sodium pyrosulphate (space group P-1) / DFT-r2SCAN / mean Bader effective charge Q<sub>B</sub> of Na 0.91 e / mean Bader effective charge Q<sub>B</sub> of S 3.99 e / mean Bader effective charge Q<sub>B</sub> of O -1.40 e